Simulation summary

compound & symmetry & system & theory & lowest optical-branch frequency at the BZ center (negative for an imaginary mode) [cm-1] \\
\hline
chalcopyrite CdGeAs$_{2}$ & I$\bar{4}$2d & (001) biaxial strain, ε = +1.5% & DFT (PBEsol) & 42.61 \\
WSeTe & - & sheet, ε$_{biax}$ = +2.4% in plane & DFT-LDA & 141.0 \\